Calculated properties

sphalerite (ZnS), Al_Zn-Na_Zn pair, charge 0, atom: S with 1 Al at 2.22 Å, 2 Zn at 2.34 Å and 1 Na at 2.58 Å, 2.2 Å from the defect by PBEsol ΔSCF on r2SCAN geometries (remark: such values missed their lab check, which had only other elements) → S 2p core-level binding energy shift from the defect-free crystal -0.11 eV
a-HfO2/1L-MoS2 heterostructure, S atom (bonded to 3 Mo at 2.35 to 2.36 Å; 3.1 Å from the defect's centre; 1.6 Å into the monolayer MoS2 from the other interface) at an S vacancy (charge +1; spin moment 1 μB; 1.5 Å into the monolayer MoS2 from the interface) in a stack by HSE06 ΔSCF on HSE06+D3(BJ) geometries (remark: atoms' shifts narrowly missed their lab check; one small model of the interface; the mean of any spin-split line; includes a move of the unpaired electrons, which photoemission may not show) → S 2p binding energy shift with respect to the same atom without the defect 0.24 eV